Simulation summary

Formula; Case; Method; Shortest S-Hf bond length between adsorbate and surface [Å]; Largest Δr(S–C) upon adsorption [Å]
thiophene adsorbed on hydroxylated monoclinic HfO2(-111), with 2.3 terminal OH and 2.3 bridging OH per nm²; non-dissociative adsorption, θ = 0.76 nm⁻²; r2SCAN+rVV10; 2.92; 0.015